{"formula": "CaCoOsO6", "sg": "P312, trigonal", "xc": "r2SCAN+U", "3d-projected electron count per Co site in the occupied bands": 7.1, "barycentre of the filled part of the Co 3d band referenced to the valence band edge E_v [eV]": -2.98, "5d-projected electron count per Os site in the occupied bands": 4.8, "barycentre of the filled part of the Os 5d band referenced to the valence band edge E_v [eV]": -6.10, "2p-projected electron count per O site in the occupied bands": 4.9, "barycentre of the filled part of the O 2p band referenced to the valence band edge E_v [eV]": -3.99}
{"formula": "C9H16N2O7S", "sg": "P21, monoclinic", "xc": "r2SCAN+rVV10", "2p-projected electron count per N site in the occupied bands": 3.6, "barycentre of the filled part of the N 2p band referenced to the valence band edge E_v [eV]": -6.39, "3p-projected electron count per S site in the occupied bands": 1.4, "barycentre of the filled part of the S 3p band referenced to the valence band edge E_v [eV]": -6.33}
{"formula": "Sr(NO2)2·H2O", "sg": "P21, monoclinic", "xc": "r²SCAN", "2p-projected electron count per N site in the occupied bands": 2.5, "barycentre of the filled part of the N 2p band referenced to the valence band edge E_v [eV]": -6.05, "1s-projected electron count per H site in the occupied bands": 0.4, "barycentre of the filled part of the H 1s band referenced to the valence band edge E_v [eV]": -7.32, "2p-projected electron count per O site in the occupied bands": 4.6, "barycentre of the filled part of the O 2p band referenced to the valence band edge E_v [eV]": -4.06}
{"formula": "C16H16N2OS", "sg": "P-1, triclinic", "xc": "r2SCAN+rVV10", "2p-projected electron count per N site in the occupied bands": 3.7, "barycentre of the filled part of the N 2p band referenced to the valence band edge E_v [eV]": -6.18, "3p-projected electron count per S site in the occupied bands": 4.4, "barycentre of the filled part of the S 3p band referenced to the valence band edge E_v [eV]": -1.23}
{"formula": "C2H9GaN2", "sg": "Cc, monoclinic", "xc": "r2SCAN+rVV10", "4p-projected electron count per Ga site in the occupied bands": 1.5, "barycentre of the filled part of the Ga 4p band referenced to the valence band edge E_v [eV]": -2.75, "2p-projected electron count per C site in the occupied bands": 3.1, "barycentre of the filled part of the C 2p band referenced to the valence band edge E_v [eV]": -5.63}
{"formula": "HfZr2Pd4As4", "sg": "Pm", "xc": "r²SCAN", "4s-projected electron count per As site in the occupied bands": 1.5, "occupied As 4s band centre relative to E_F [eV]": -12.02, "4p-projected electron count per As site in the occupied bands": 3.7, "occupied As 4p band centre relative to E_F [eV]": -4.10}
{"formula": "SrAuZn2Ga", "sg": "Imm2, orthorhombic", "xc": "r²SCAN", "5d-projected electron count per Au site in the occupied bands": 9.7, "occupied Au 5d band centre relative to E_F [eV]": -4.89, "3d-projected electron count per Zn site in the occupied bands": 10, "occupied Zn 3d band centre relative to E_F [eV]": -7.46, "4s-projected electron count per Ga site in the occupied bands": 1.6, "occupied Ga 4s band centre relative to E_F [eV]": -6.36}
{"formula": "Ni2(SO4)3", "sg": "R-3", "xc": "r2SCAN+U", "3d-projected electron count per Ni site in the occupied bands": 8.1, "barycentre of the filled part of the Ni 3d band referenced to the valence band edge E_v [eV]": -2.76, "3p-projected electron count per S site in the occupied bands": 1.2, "barycentre of the filled part of the S 3p band referenced to the valence band edge E_v [eV]": -6.19, "2p-projected electron count per O site in the occupied bands": 4.8, "barycentre of the filled part of the O 2p band referenced to the valence band edge E_v [eV]": -3.08}
{"formula": "BaCu(SeO3)2", "sg": "P21/c, monoclinic", "xc": "r2SCAN+U", "5p-projected electron count per Ba site in the occupied bands": 6.0, "barycentre of the filled part of the Ba 5p band referenced to the valence band edge E_v [eV]": -10.80, "3d-projected electron count per Cu site in the occupied bands": 9.2, "barycentre of the filled part of the Cu 3d band referenced to the valence band edge E_v [eV]": -3.45, "4p-projected electron count per Se site in the occupied bands": 2.2, "barycentre of the filled part of the Se 4p band referenced to the valence band edge E_v [eV]": -5.03}
{"formula": "Ti2Se3", "sg": "R-3c, rhombohedral", "xc": "r²SCAN", "3d-projected electron count per Ti site in the occupied bands": 2.8, "occupied Ti 3d band centre relative to E_F [eV]": -2.43, "4p-projected electron count per Se site in the occupied bands": 4.6, "occupied Se 4p band centre relative to E_F [eV]": -3.59}
{"formula": "La3Sc2Sn3", "sg": "P63/mcm, hexagonal", "xc": "r²SCAN", "5s-projected electron count per Sn site in the occupied bands": 1.4, "occupied Sn 5s band centre relative to E_F [eV]": -7.15, "5p-projected electron count per Sn site in the occupied bands": 3.1, "occupied Sn 5p band centre relative to E_F [eV]": -1.87}
{"formula": "AgZnAl2", "sg": "R-3m, rhombohedral", "xc": "r²SCAN", "4d-projected electron count per Ag site in the occupied bands": 9.8, "occupied Ag 4d band centre relative to E_F [eV]": -5.88, "3d-projected electron count per Zn site in the occupied bands": 9.9, "occupied Zn 3d band centre relative to E_F [eV]": -7.91, "3p-projected electron count per Al site in the occupied bands": 2.5, "occupied Al 3p band centre relative to E_F [eV]": -4.20}